Simulation summary

Crystal; System; Functional; Remark; Mean BEC of Sr [e]; Mean BEC of Hf [e]; Mean BEC of Zr [e]; Mean BEC of O [e]
tetragonal (P42/nmc) Hf0.5Zr0.5O2 with Sr on 3.12% of the cation sites and compensating vacancies on 1.56% of the O sites; stress-free, one quasi-random Zr16Hf15SrO63 cell; r2SCAN+rVV10; "the tetragonal cell is distorted, and is tetragonal only on average; the atoms moved further after the cell was relaxed, which leaves some stress"; 2.61; 5.24; 5.38; -2.66